First-principles data

- hexagonal Sc2N (P63mc, No. 186), +1.2% biaxial strain parallel to (11-20): DFT-PBEsol volume 16.0 Å³/atom
- rhombohedral Mo3W4 (R-3m, No. 166): DFT-HSE06 computed band gap 0.00 eV
- tetragonal AuPdZr4 (P4/mmm, No. 123): DFT-r2SCAN formation energy -0.48 eV/atom
- orthorhombic Al6Ru3Ti2Hf (Imm2, No. 44): DFT-PBEsol mean distance from Hf to its 8 nearest neighbours 2.736 Å